DFT results

| compound | symmetry | case | functional | result | experimental value |
|---|---|---|---|---|---|
| MgZnO<sub>2</sub> | P3m1 | +3% biaxial strain in the (0001) plane, other dimensions held | LDA | hole effective mass m<sub>h</sub>* harmonically averaged over directions 1.056 m_e; strain energy E<sub>s</sub> 20.11 meV/atom; half-trace of the in-plane stress tensor (compression negative) 9.074 GPa | - |
| CaGa<sub>2</sub> | P6<sub>3</sub>/mmc | at 0.5 GPa | r²SCAN | D(E) averaged from about 0.2 eV below to about 0.2 eV above E<sub>F</sub> 0.088 states/eV per atom | - |
| As | Pm-3m | - | LDA | compression modulus 94 GPa | As (R-3m): bulk modulus = 59 GPa |
| Au<sub>3</sub>Sn | P-6m2 | - | LDA | D(E) averaged from about 0.2 eV below to about 0.2 eV above E<sub>F</sub> 0.313 states/eV per atom; average Fermi velocity 11.35 10⁵ m/s; stiffness matrix element C11 187.6 GPa; stiffness matrix element C12 140.8 GPa; stiffness matrix element C13 123.5 GPa; stiffness matrix element C33 179.9 GPa | - |